Simulation summary

bare Ru(0001) versus amorphous SiO2 with 4.1 OH per nm², initial uptake of dicobalt hexacarbonyl tert-butylacetylene with no inhibitor, precursor at 10 Pa / transition-state theory on rev-vdW-DF2//r2SCAN+rVV10 (no better than guessing on published processes) (remark: this method missed its lab check on sticking probabilities; first steps on ideal surfaces, not a film's selectivity; one patch of a glass that a learned potential made; the slab has a lower form; this approach missed its lab check on selectivity; uptake on Ru(0001) may be too high; uptake on SiO2 is rough) / log10 of the uptake rate on Ru(0001) over that on SiO2 (150 °C) 13.5 / log10 of the uptake rate on Ru(0001) over that on SiO2 (250 °C) 11.7 / log10 of the uptake rate on Ru(0001) over that on SiO2 (350 °C) 10.5